Computed values

When the band of the Si-O stretch of OH bonded to Si (mixed with the Si-O stretch of O bonded to Hf and Si; the higher in wavenumber of 2 such; one mode per cell) at the reacting site after the step O-H* + O-HfCl3* → (O)2HfCl2* + HCl (earlier: HfCl4 binds at O-H and loses Cl as HCl) on a-SiO2 surface at a coverage of 4.1 OH/nm² (cell area 1.5 nm²) is calculated with PBEsol (remark: not checked against measurements; one small patch, and a learned potential made the glass; the product may have lower forms), the infrared intensity (per cell, field normal to the surface) is 32 km/mol.